DFT results

amorphous InGaZnO_x (In/Ga/Zn molar ratio 5/1/6), Zn atom (bonded to 4 O; 3.27 Å from the defect) at interstitial H (charge -1; as a hydroxyl; nearest metals In at 2.7 Å, Zn at 2.7 Å, Ga at 2.8 Å, Zn at 2.8 Å and Zn at 3.3 Å) by HSE06 on r2SCAN geometries (remark: such values missed their lab check; a learned potential made the glass; it may ionize in a larger cell; metals trap two of the electrons, and in HSE06 such forms are almost never as stable as charge +1) => zinc-67 quadrupolar coupling C_Q 23.6 MHz
amorphous InGaZnO_x (In/Ga/Zn molar ratio 4/1/1), Zn atom (bonded to 4 O; 3.10 Å from the defect) at an O vacancy holding one H (charge -1; as H on metal; the missing O was bonded to 1 In and 2 Ga; nearest metals Ga at 1.6 Å, In at 1.7 Å, Ga at 2.1 Å, In at 3.5 Å and In at 3.6 Å) by HSE06 on r2SCAN geometries (remark: such values missed their lab check; a learned potential made the glass; it may ionize in a larger cell; metals trap two of the electrons, and in HSE06 such forms are almost never as stable as charge +1; the sign means little, as η is near 1) => zinc-67 quadrupolar coupling C_Q -22.2 MHz
a-InZnO (In:Zn = 1:2), Zn atom (bonded to 4 O; 2.75 Å from the defect) at an O vacancy (charge +2; the missing O was bonded to 1 In and 3 Zn; nearest metals Zn at 2.3 Å, In at 2.4 Å, Zn at 2.8 Å, Zn at 2.9 Å and Zn at 3.0 Å) by LAK on r2SCAN geometries (remark: such values missed their lab check; a learned potential made the glass) => zinc-67 quadrupolar coupling C_Q 43.4 MHz
amorphous In-Zn oxide (In:Zn = 1:3), Zn atom (bonded to 4 O; 2.75 Å from the defect) at interstitial H (charge -1; as a hydroxyl; nearest metals Zn at 2.3 Å, Zn at 2.4 Å, Zn at 2.4 Å, In at 2.7 Å and Zn at 2.8 Å) by r2SCAN (remark: such values missed their lab check; a learned potential made the glass; it may ionize in a larger cell; metals trap two of the electrons, and in HSE06 such forms are almost never as stable as charge +1; includes a lasting rearrangement of the glass) => zinc-67 quadrupolar coupling C_Q -7.2 MHz, asymmetry parameter of the nuclear quadrupole interaction 0.49
a-GaZnO (Ga:Zn = 1:1), Zn atom (bonded to 3 O; to 4 O without the defect; 1.72 Å from the defect) at an O vacancy (charge 0; the missing O was bonded to 1 Ga and 2 Zn; nearest metals Ga at 1.5 Å, Zn at 1.6 Å, Zn at 1.7 Å, Zn at 3.5 Å and Zn at 3.6 Å) by r2SCAN (remark: such values missed their lab check; a learned potential made the glass) => zinc-67 quadrupolar coupling C_Q -15.0 MHz, asymmetry parameter of the nuclear quadrupole interaction 0.79
amorphous InGaZnO_x (In/Ga/Zn molar ratio 2/1/1), Zn atom (bonded to 4 O; 3.36 Å from the defect) at an O vacancy with one H 2.1 Å away (charge -1; as H on metal; the missing O was bonded to 2 Ga and 1 Zn; the metals nearest to the vacant site are Ga at 1.6 Å, Zn at 1.9 Å, Ga at 1.9 Å, Ga at 2.7 Å and Zn at 3.4 Å) by r2SCAN (remark: such values missed their lab check; a learned potential made the glass; it may ionize in a larger cell; metals trap two of the electrons, and in HSE06 such forms are almost never as stable as charge +1) => zinc-67 quadrupolar coupling C_Q -7.6 MHz, asymmetry parameter of the nuclear quadrupole interaction 0.42
amorphous Ga-Zn oxide (Ga:Zn = 1:2), Zn atom (bonded to 3 O; to 4 O without the defect; 1.79 Å from the defect) at an O vacancy holding one H (charge -1; as H on metal; the missing O was bonded to 4 Zn; nearest metals Zn at 1.8 Å, Zn at 1.8 Å, Zn at 2.0 Å, Zn at 2.2 Å and Ga at 3.1 Å) by LAK on r2SCAN geometries (remark: such values missed their lab check; a learned potential made the glass; it may ionize in a larger cell; metals trap two of the electrons, and in HSE06 such forms are almost never as stable as charge +1) => zinc-67 quadrupolar coupling C_Q -22.1 MHz
amorphous In-Ga-Zn oxide (In:Ga:Zn = 1:3:6), Zn atom (bonded to 4 O at 1.99 to 2.05 Å), defect-free, quenched sample 7 by r2SCAN (remark: such values missed their lab check; a learned potential made the glass) => zinc-67 quadrupolar coupling C_Q -12.9 MHz, asymmetry parameter of the nuclear quadrupole interaction 0.76
amorphous Ga-Zn oxide (Ga:Zn = 1:5), Zn atom (bonded to 4 O; 3.99 Å from the defect) at an O vacancy (charge +2; the missing O was bonded to 1 Ga and 2 Zn; nearest metals Zn at 1.8 Å, Zn at 1.8 Å, Ga at 2.9 Å, Zn at 3.1 Å and Zn at 3.5 Å) by r2SCAN (remark: such values missed their lab check; a learned potential made the glass) => zinc-67 quadrupolar coupling C_Q -26.1 MHz, asymmetry parameter of the nuclear quadrupole interaction 0.25
amorphous InGaZnO_x (In/Ga/Zn molar ratio 1/1/2), Zn atom (neighbours O at 1.98, 1.99 and 2.00 Å; H at 1.60 Å; nearest metal Zn at 2.77 Å; 1.6 Å from the defect) at an O vacancy holding two H (charge 0; as two H on metals; the missing O was bonded to 1 Ga and 2 Zn; nearest metals Ga at 1.9 Å, Zn at 1.9 Å, Zn at 2.1 Å, Zn at 3.1 Å and Ga at 3.3 Å) by HSE06 on r2SCAN geometries (remark: such values missed their lab check; a learned potential made the glass; the sign means little, as η is near 1) => zinc-67 quadrupolar coupling C_Q -17.3 MHz, asymmetry parameter of the nuclear quadrupole interaction 0.88
a-InZnO (In:Zn = 1:5), Zn atom (bonded to 4 O; 2.64 Å from the defect) at an O vacancy (charge +2; the missing O was bonded to 2 In and 2 Zn; nearest metals In at 2.4 Å, In at 2.5 Å, Zn at 2.6 Å, Zn at 2.6 Å and Zn at 3.4 Å) by r2SCAN (remark: such values missed their lab check; a learned potential made the glass; the sign means little, as η is near 1) => zinc-67 quadrupolar coupling C_Q 25.6 MHz, asymmetry parameter of the nuclear quadrupole interaction 0.91
a-InZnO (In:Zn = 2:1), Zn atom (bonded to 4 O; to 5 O without the defect; 2.36 Å from the defect) at an O vacancy holding one H (charge +1; as H on metal; the missing O was bonded to 3 In and 1 Zn; nearest metals In at 2.1 Å, Zn at 2.4 Å, In at 2.6 Å, In at 2.7 Å and In at 3.0 Å) by HSE06 on r2SCAN geometries (remark: such values missed their lab check; a learned potential made the glass; includes a lasting rearrangement of the glass) => zinc-67 quadrupolar coupling C_Q 31.3 MHz
amorphous InGaZnO_x (In/Ga/Zn molar ratio 3/2/1), Zn atom (bonded to 4 O; 2.76 Å from the defect) at interstitial H (charge -1; as H on metal; nearest metals In at 1.8 Å, In at 2.2 Å, Zn at 2.8 Å, In at 3.2 Å and Ga at 3.4 Å) by HSE06 on r2SCAN geometries (remark: such values missed their lab check; a learned potential made the glass; usually not the lowest form at this charge) => zinc-67 quadrupolar coupling C_Q -24.9 MHz
amorphous InGaZnO_x (In/Ga/Zn molar ratio 1/3/2), Zn atom (bonded to 4 O; to 5 O without the defect; 2.16 Å from the defect) at an O vacancy holding one H (charge +1; as H on metal; the missing O was bonded to 2 Ga and 1 Zn; nearest metals Ga at 1.8 Å, Ga at 1.9 Å, Zn at 2.2 Å, Ga at 2.9 Å and Zn at 3.4 Å) by HSE06 on r2SCAN geometries (remark: such values missed their lab check; a learned potential made the glass) => zinc-67 quadrupolar coupling C_Q 51.2 MHz
amorphous InGaZnO_x (In/Ga/Zn molar ratio 5/1/3), Zn atom (neighbours O at 1.96, 1.97 and 2.01 Å; H at 1.66 Å; nearest metal Zn at 2.75 Å; 1.66 Å from the defect) at an O vacancy holding one H (charge -1; as H on metal; the missing O was bonded to 2 In and 2 Zn; nearest metals Zn at 1.7 Å, Zn at 2.0 Å, In at 2.3 Å, In at 2.4 Å and Ga at 3.5 Å) by LAK on r2SCAN geometries (remark: such values missed their lab check; a learned potential made the glass; it may ionize in a larger cell; metals trap two of the electrons, and in HSE06 such forms are almost never as stable as charge +1) => zinc-67 quadrupolar coupling C_Q 9.4 MHz, asymmetry parameter of the nuclear quadrupole interaction 0.06
amorphous InGaZnO_x (In/Ga/Zn molar ratio 2/1/2), Zn atom (bonded to 4 O at 1.91 to 2.13 Å), quenched structure 7, no defects by HSE06 on r2SCAN geometries (remark: such values missed their lab check; a learned potential made the glass) => zinc-67 quadrupolar coupling C_Q 20.1 MHz
non-crystalline InGaZnO₄ formed by cooling at 270 kelvin per picosecond, Zn atom (neighbours O at 1.93, 2.01 and 2.02 Å; H at 1.65 Å; nearest metal Zn at 2.98 Å; 1.65 Å from the defect) at an O vacancy with one H 4.0 Å away (charge +1; as H on metal; the missing O was bonded to 1 In and 2 Zn; the metals nearest to the vacant site are Zn at 1.8 Å, In at 2.2 Å, Zn at 2.3 Å, In at 2.8 Å and Ga at 3.1 Å) by LAK on r2SCAN geometries (remark: such values missed their lab check; a learned potential made the glass; includes a lasting rearrangement of the glass) => zinc-67 quadrupolar coupling C_Q -13.7 MHz, asymmetry parameter of the nuclear quadrupole interaction 0.69
amorphous InGaZnO_x (In/Ga/Zn molar ratio 1/2/1), Zn atom (bonded to 4 O; 3.25 Å from the defect) at an O vacancy (charge +2; the missing O was bonded to 1 In and 2 Ga; nearest metals Ga at 2.0 Å, In at 2.4 Å, Ga at 3.0 Å, Ga at 3.1 Å and Ga at 3.2 Å) by HSE06 on r2SCAN geometries (remark: such values missed their lab check; a learned potential made the glass) => zinc-67 quadrupolar coupling C_Q -36.5 MHz
amorphous In-Ga-Zn oxide (In:Ga:Zn = 2:3:1), Zn atom (bonded to 4 O at 1.89 to 2.14 Å), defect-free, quenched sample 4 by HSE06 on r2SCAN geometries (remark: such values missed their lab check; a learned potential made the glass) => zinc-67 quadrupolar coupling C_Q 35.8 MHz
amorphous InGaZnO_x (In/Ga/Zn molar ratio 3/1/1), Zn atom (neighbours O at 1.92, 1.98 and 1.99 Å; H at 1.63 Å; nearest metal In at 3.15 Å; 1.63 Å from the defect) at interstitial H (charge -1; as H on metal; nearest metals Zn at 1.6 Å, In at 1.9 Å, In at 2.3 Å, Zn at 3.0 Å and Zn at 3.5 Å) by HSE06 on r2SCAN geometries (remark: such values missed their lab check; a learned potential made the glass; usually not the lowest form at this charge) => zinc-67 quadrupolar coupling C_Q 17.3 MHz, asymmetry parameter of the nuclear quadrupole interaction 0.54
a-GaZnO (Ga:Zn = 2:1), Zn atom (bonded to 4 O; 2.99 Å from the defect) at interstitial H (charge +1; as a hydroxyl; nearest metals Ga at 2.3 Å, Zn at 2.4 Å, Ga at 2.5 Å, Ga at 2.5 Å and Zn at 2.6 Å) by r2SCAN (remark: such values missed their lab check; a learned potential made the glass) => zinc-67 quadrupolar coupling C_Q -29.6 MHz, asymmetry parameter of the nuclear quadrupole interaction 0.32
a-InZnO (In:Zn = 1:1), Zn atom (bonded to 4 O; 3.74 Å from the defect) at an O vacancy holding one H (charge -1; as H on metal; the missing O was bonded to 1 In and 2 Zn; nearest metals Zn at 1.7 Å, Zn at 1.9 Å, In at 2.1 Å, Zn at 3.3 Å and Zn at 3.5 Å) by HSE06 on r2SCAN geometries (remark: such values missed their lab check; a learned potential made the glass; it may ionize in a larger cell; metals trap two of the electrons, and in HSE06 such forms are almost never as stable as charge +1) => zinc-67 quadrupolar coupling C_Q 26.7 MHz
amorphous InGaZnO_x (In/Ga/Zn molar ratio 2/1/3), Zn atom (bonded to 4 O at 1.91 to 2.16 Å), quenched structure 7, no defects by HSE06 on r2SCAN geometries (remark: such values missed their lab check; a learned potential made the glass; the sign means little, as η is near 1) => zinc-67 quadrupolar coupling C_Q -14.3 MHz
amorphous In-Ga-Zn oxide (In:Ga:Zn = 1:1:4), Zn atom (bonded to 4 O at 1.93 to 2.00 Å), defect-free, quenched sample 5 by HSE06 on r2SCAN geometries (remark: such values missed their lab check; a learned potential made the glass; the sign means little, as η is near 1) => zinc-67 quadrupolar coupling C_Q 16.7 MHz